First-principles data

compound; space group; system; functional; remark; result; expt.
CuNaK4O2Se; P4/mmm; -; r2SCAN + spin-orbit coupling; -; "valence-band spin splitting Δv 0.00 meV; coefficient α of the SOC-induced valence-band spin splitting 0.00 eV Å; CB spin splitting 0.00 meV; spin-splitting coefficient α for conduction electrons 0.00 eV Å"; -
KPSeS2; Immm; -; r2SCAN+rVV10 shifted to the HSE06 gap; -; "refractive index extrapolated to infinite wavelength 2.23; ε∞ 4.95; n at 589 nm 2.41; long-wavelength Δn 0.183; optical birefringence at 589 nm 0.211; threshold energy for direct absorption of 1 per micrometer 2.42 eV"; -
Y8SiSe3S3; R-3m; -; r2SCAN meta-GGA; -; "hyperbolic bandwidth 0.00 eV; mean interband ε″ (800–2500 nm) 23"; -
Zn12Au7Ca2; P-6; -; r2SCAN meta-GGA; -; ρλ along the worst axis 19.7 ×10⁻¹⁶ Ω m²; -
AlSrSbO5; C2/c; -; r2SCAN meta-GGA; -; ΔE(VB1–VB2) 0.21 eV; -
NpMnBaO5; C2/c; -; HSE06 hybrid DFT; -; "largest magnitude of the magnetisation integrated over one Mn-centred atomic sphere 3.99 Bohr magnetons; largest magnitude of the magnetisation integrated over one Np-centred atomic sphere 1.18 Bohr magnetons"; -
In3Au5; Cmmm; -; r2SCAN meta-GGA; -; "5d orbital population per Au atom (occupied states) 9.7; occupied Au 5d band center relative to the Fermi level -4.93 eV; 5s orbital population per In atom (occupied states) 1.3; occupied In 5s band center relative to the Fermi level -6.07 eV; 5p orbital population per In atom (occupied states) 2.3; occupied In 5p band center relative to the Fermi level -4.36 eV"; -
RhCa2Sr; Pnma; -; r2SCAN meta-GGA; -; bulk modulus 29 GPa; -
Ba3InBi3; P63/m; -; r2SCAN shifted to the HSE06 gap + spin-orbit coupling; -; "theoretical absorption onset relative to the band gap 0.31 eV; threshold energy for direct absorption of 10 per micrometer 1.34 eV; coefficient of direct absorption for 589 nm light 33 per μm; η_max of an ideal 0.5 μm thick solar cell (direct transitions only) 21.0 %"; -
Sb2S3; R-3m; -; r2SCAN+rVV10; -; ΔEf -0.24 eV/atom; Sb2S3 (Pnma): formation enthalpy = -35.7 kcal/mol (291 K)
AgPbMgCl5; C2/c; -; r2SCAN+rVV10; -; "mean Bader basin volume V_Bader of Ag 20.9 Å3; mean Bader basin volume V_Bader of Pb 25.7 Å3; mean Bader basin volume V_Bader of Mg 5.5 Å3; mean Bader basin volume V_Bader of Cl 29.9 Å3"; -
C7H5CuN6S; P2_1/c; -; r2SCAN + spin-orbit coupling; -; "valence-band spin splitting Δv 0.00 meV; coefficient α of the SOC-induced valence-band spin splitting 0.00 eV Å; CB spin splitting 0.00 meV; spin-splitting coefficient α for conduction electrons 0.00 eV Å"; -
TaFe2Pt8; C2/m; -; r2SCAN meta-GGA; -; "density of states at the Fermi level with spin-orbit coupling 0.65 per eV per atom; cohesive energy Ec including the spin-orbit interaction 5.68 eV/atom"; -
Au4PdMg5; P4/mmm; -; r2SCAN meta-GGA; -; "mean net atomic charge of Mg from Bader analysis 1.61 e; mean net atomic charge of Pd from Bader analysis -1.62 e; mean net atomic charge of Au from Bader analysis -1.61 e"; -
KYSe2O6; Pnma; -; r2SCAN meta-GGA; -; "2p orbital population per O atom (occupied states) 4.9; occupied O 2p band centre relative to the VBM -2.48 eV"; -
RbBrO4; Pnma; -; r2SCAN + spin-orbit coupling; -; r2SCAN gap with SOC 4.33 eV; -
BaV2O14H2Se4; P2_1/c; -; r2SCAN+U; -; "44 component of the elastic stiffness tensor in Voigt notation 24.0 GPa; 55 component of the elastic stiffness tensor in Voigt notation 34.9 GPa; 66 component of the elastic stiffness tensor in Voigt notation 15.8 GPa; 15 component of the elastic stiffness tensor in Voigt notation -1.3 GPa; 25 component of the elastic stiffness tensor in Voigt notation 3.3 GPa; 35 component of the elastic stiffness tensor in Voigt notation 3.3 GPa"; -
Cd2MgF6; P4_2/mnm; -; r2SCAN meta-GGA; -; "mean Bader basin volume V_Bader of Mg 4.6 Å3; mean Bader basin volume V_Bader of Cd 14.4 Å3; mean Bader basin volume V_Bader of F 14.9 Å3"; -
Ge2AsS2; C2/m; -; r2SCAN+rVV10; -; "CIELAB lightness L* 62; CIE 1976 a* coordinate 8; CIELAB b* -3; CIE 1976 a,b chroma 9"; -
CsRb2KTe2O6; P321; -; r2SCAN meta-GGA; -; "5p orbital population per Cs atom (occupied states) 5.9; occupied Cs 5p band centre relative to the VBM -6.65 eV; 4p orbital population per Rb atom (occupied states) 6.0; occupied Rb 4p band centre relative to the VBM -9.21 eV; 3p orbital population per K atom (occupied states) 6.0; occupied K 3p band centre relative to the VBM -11.36 eV"; -
Pd3MgSr2Sb4; P-4m2; -; r2SCAN meta-GGA; -; "ωp 3.38 eV; RMS Fermi velocity 5.49 ×10⁵ m/s; figure of merit ρ0λ 24.9 ×10⁻¹⁶ Ω m²; plasma frequency along the direction where it is lowest 2.35 eV; ħω_p (max) 3.78 eV; resistivity × MFP along the best axis 20.2 ×10⁻¹⁶ Ω m²"; -
FeTlBr5; P-1; -; r2SCAN+U+rVV10; -; average volume per atom 34.6 Å3/atom; -
USrP2S8; P4_2/mbc; -; r2SCAN+rVV10; -; hole effective mass along [001] 5.3 m_e; -
CsK2AgO2; I4/mmm; -; r2SCAN+rVV10 shifted to the HSE06 gap; -; "threshold energy for direct absorption of 1 per micrometer 3.27 eV; theoretical absorption onset relative to the band gap 0.48 eV; threshold energy for direct absorption of 10 per micrometer 4.23 eV; coefficient of direct absorption for 589 nm light 0.00 per μm; η_max of an ideal 0.5 μm thick solar cell (direct transitions only) 2.4 %"; -
SrLaPd4; F-43m; -; r2SCAN meta-GGA; -; "unscreened Drude ħω_p 3.63 eV; energy of the lowest plasmon mode 7.96 eV; localized surface plasmon resonance quality factor −ε1/ε2 at 633 nm 0.11; absorptance averaged over the solar spectrum in the opaque limit 45 %; luminous transmittance T_lum for a 10 nm thin film 29 %; mean interband ε″ (800–2500 nm) 27"; -
Ru3Cr; Imm2; -; r2SCAN meta-GGA; metallic, and in good metals electrons carry most of the heat; "K/μ 1.70; P-wave velocity VP 6.54 km s⁻¹; shear sound velocity 3.76 km s⁻¹; average sound speed v_avg 4.17 km s⁻¹; Debye temperature (ΘD) 523 K; minimum lattice thermal conductivity κ_min 1.4 W/m·K"; -
Ga3Pd4Sr2Sb; P-4m2; -; r2SCAN meta-GGA; -; "shear modulus μ 24.1 GPa; Young's modulus 66.2 GPa; Poisson's ratio 0.37; calculated density 7.45 g/cm3; inverse volume compressibility 85.6 GPa; universal anisotropy index (5G_V/GR + KV/KR − 6) 0.68"; -
CsTl2NbS4; I-42m; -; r2SCAN+rVV10; -; "mean net atomic charge of Cs from Bader analysis 0.79 e; mean net atomic charge of Tl from Bader analysis 0.61 e; mean net atomic charge of Nb from Bader analysis 1.91 e; mean net atomic charge of S from Bader analysis -0.98 e"; -
Ni2Lu7Te2; Imm2; -; r2SCAN meta-GGA; -; "ρλ along the worst axis 134 ×10⁻¹⁶ Ω m²; charge-current spin polarization Pj 9 %"; -
BaHgSn; P63/mmc; 119Sn Mössbauer spectrum; r2SCAN meta-GGA; -; "isomeric shift of Sn referred to CaSnO3 or SnO2 1.98 mm/s; Sn quadrupole splitting 1.48 mm/s; tin electric field gradient (Vzz) -17.9 ×10²¹ V/m²; η of the EFG at Sn 0.00"; -
Nb2CoP; P21/m; -; r2SCAN meta-GGA; -; bulk modulus 225 GPa; -
GaSr2Si3; Pmm2; -; r2SCAN meta-GGA; -; "mean Bader basin volume V_Bader of Sr 19.7 Å3; mean Bader basin volume V_Bader of Ga 23.8 Å3; mean Bader basin volume V_Bader of Si 25.4 Å3"; -